Simulation summary

Q: What does optB88-vdW give for a neutral silicon interstitial (Si_i) in rhombohedral Al4PtSi (R-3m) (24-atom cell) (remark: doubtful)?
A: The density of states within about 0.4 eV of the Fermi energy is 0.267 states/eV per atom.

Q: What does HSE06 give for substitutional silicon on the germanium site (Si_Ge) in hexagonal Ir2Ti3Ge3 (P-62m) (1 in 9)?
A: The density of states within about 0.4 eV of the Fermi energy is 0.465 states/eV per atom.

Q: What does MGGAC give for a neutral Cr interstitial in CuInCrS4 (Imma) (28-atom cell)?
A: The density of states within about 0.4 eV of the Fermi energy is 0.263 states/eV per atom, the spin polarization ratio near the Fermi energy is 51.57 %, the total magnetization of the cell is 14 μB and the maximum local spin moment is 2.954 μB.

Task: estimate the HSE03 result for substitutional lead on the indium site (Pb_In) in rhombohedral BiInO2 (R-3m) (1 in 7).
Answer: density of states within about 0.4 eV of the Fermi energy 0.109 states/eV per atom

Q: What does HISS give for substitutional antimony on the silicon site (Sb_Si) (4-fold site) in orthorhombic AlNi4Ca2Si3 (C222) (1 in 9) (remark: doubtful: it relaxed to a cell whose proportions differ from the given one's by over 8%)?
A: The density of states within about 0.4 eV of the Fermi energy is 0.362 states/eV per atom.

Task: estimate the HSE06 result for trigonal Sn2AgAuCo (P3m1).
Answer: density of states within about 0.4 eV of the Fermi energy 0.342 states/eV per atom, spin polarization ratio near the Fermi energy -13.07 % and maximum local spin moment 1.440 μB

Task: estimate the r²SCAN+SOC result for substitutional sulfur on the selenium site (S_Se) (6-fold site) in rhombohedral Bi3Se4 (R-3m) (1 in 16).
Answer: density of states within about 0.4 eV of the Fermi energy 0.323 states/eV per atom

Q: What does PBEsol give for substitutional cadmium on the gallium site (Cd_Ga) in tetragonal GaIr3Y2Si4 (P-4m2) (1 in 4)?
A: The density of states within about 0.4 eV of the Fermi energy is 0.469 states/eV per atom.